Calculated properties

We ran MACE-MPA-0 (machine-learned potential) on AuAg9In2 (No. 123) and found that its elastic constant C44 is 32.43 GPa, its Poisson's ratio (Hill average) is 0.374, its longitudinal speed of sound in a polycrystal is 3.186 km/s, its transverse speed of sound in a polycrystal is 1.429 km/s and its elastic Debye temperature is 181.0 K.
We ran vdW-DF-C09 on KLiNb2O6 (No. 146) and found that its hole mass (harmonic mean over directions) is 1.650 m_e.
When Ta4WC5 (R-3m) is calculated with PBEsol, the density of states within about 0.2 eV of the Fermi level is 0.339 states/eV per atom.
We ran PBE+rVV10L on Ge2Ga2Se5 (No. 164) and found that its density of states within about 0.2 eV of the Fermi level is 0.181 states/eV per atom.